Simulation summary

Within GGA-PBEsol, orthorhombic Zr₂VRu₃Si₃ (space group Amm2) (+2% biaxial strain in the (001) plane) is found to have a mean atomic volume of 15.2 Å³ per atom.
Within GGA-PBE, Ti4AlGeC2 (space group P-6m2) (+1.2% biaxial strain in the (0001) plane) is found to have an a-axis lattice constant of 3.115 angstrom, a length of lattice vector c of 13.29 angstrom, a ρ of 4.686 g/cm^3, a ⟨d_NN⟩ of 2.303 angstrom, a minimum distance from Ge to its nearest neighbors of 2.769 angstrom and a maximum first-shell Ge–neighbour separation r_max of 3.115 angstrom.
monoclinic CuGaSiO₄ (space group Cc) (+0.5% biaxial strain in the (001) plane) was studied in HSE06, where its computed E_g^dir equals 2.346 eV.
Within GGA-PBE, rhombohedral Li₂PtPdZn₄ (space group R3̄m) (remark: doubtful: it includes the strain energy of another functional's geometry) is found to have an E_form of -0.46 eV per atom.
Within GGA-PBE, rhombohedral TaWCSi (space group R3m) (remark: without LO-TO splitting) is found to have a top zone-centre optical mode of 695 cm⁻¹.
orthorhombic In₂Cr₂Ga₂O₉ (space group Pbam) was studied in r²SCAN, where its magnetization M equals 0.40 μB per atom.
orthorhombic Ba₂SrTi₃O₉ (space group Pmm2) was studied in vdW-DF-cx, where its conduction-band effective mass equals 0.63 m_0.
Within MACE-MPA-0 (machine-learned potential), cubic Mn₃Ga (space group Pm3̄m) is found to have a mean atomic volume of 12.8 Å³ per atom.
As measured, CoFe (Pm-3m) has a saturation moment per atom of 2.35 μB (CuZn type, 0 K, ordered state). Within GGA-PBEsol, B2 CoFe (space group Pm3̄m) is found to have a magnetization M of 2.26 μB per atom.
Within GGA-PBEsol, Ga6Se7 (space group P21/m) (+1.5% biaxial strain in the (001) plane) is found to have an a-axis lattice constant of 8.916 angstrom, a b-axis length of 3.883 angstrom, a length of lattice vector c of 16.37 angstrom, a ρ of 5.785 g/cm^3, a ⟨d_NN⟩ of 2.546 angstrom and a maximum first-shell Se–neighbour separation r_max of 2.780 angstrom.
SnGe (space group F-43m) (at 4 GPa) was studied in GFN1-xTB (tight binding), where its K_0 equals 83 GPa.
In experiments on unstrained SiC (α (mainly 6H), P63mc), the band gap is 2.86 eV (298 K). 6H-SiC (space group P63mc) (+2% biaxial strain in the (10-10) plane) was studied in HSE06@PBE, where its computed bandgap energy equals 2.65 eV.
Within RPBE, tetragonal Hf₂ZrCN₂ (space group I4/mmm) is found to have a density of states within about 0.2 eV of the Fermi energy of 0.233 states/eV per atom.
Within GGA-PBE, a sheet of GaTe (on the lattice of GaSe) is found to have a conduction-band effective mass of 0.28 m_0.
Au7Cu (space group C2/m) was studied in GGA-PBEsol, where its minimum distance from Au to its nearest neighbors equals 2.764 angstrom and its maximum first-shell Au–neighbour separation r_max equals 2.919 angstrom.
orthorhombic SnSiO₄ (space group Cmmm) (+1.6% uniaxial strain along [100]) was studied in rigid-ion Morse (force field), where its strain energy equals 2.430 meV per atom and its σ (uniaxial, tension positive) equals 4.785 GPa.
Within LDA, B8 AlP is found to have a density of states within about 0.2 eV of the Fermi energy of 0.168 states/eV per atom and an average Fermi velocity of 5.916 10⁵ m/s.
Within rVV10, tetragonal BaNi₂PAs (space group P4mm) (spins alternating (100) planes) (remark: doubtful) is found to have a density of states within about 0.4 eV of the Fermi energy of 0.715 states/eV per atom.
tetragonal TiWRu₂N₂ (space group P4mm) was studied in SCAN, where its density of states within about 0.2 eV of the Fermi energy equals 0.666 states/eV per atom.
Within r2SCAN+SOC, ZrReS4 (space group P-6m2) (+0.5% biaxial strain in the (0001) plane) is found to have a density of states within about 0.2 eV of the Fermi energy of 0.529 states/eV per atom.
Within r²SCAN, tetragonal BaCaHf₂O₆ (space group P4/mmm) is found to have a mean atomic volume of 14.1 Å³ per atom.
orthorhombic Ca₂Mg₂OF₆ (space group Pmmn) (+2% biaxial strain in the (001) plane) was studied in MACE-MPA-0 (machine-learned potential), where its strain energy equals 4.423 meV per atom and its mean in-plane stress σ_∥ (positive = tensile) equals 2.620 GPa.
monoclinic H₄CoO₂Cl₂ (space group C2/m) was studied in GGA-PBE, where its computed bandgap energy equals 0.73 eV.
orthorhombic Si₉C (space group Imm2) (+4.5% shear strain between [001] and [010]) was studied in GGA-PBEsol, where its ⟨d_NN⟩ equals 2.172 angstrom, its minimum distance from C to its nearest neighbors equals 1.906 angstrom and its maximum first-shell C–neighbour separation r_max equals 2.083 angstrom.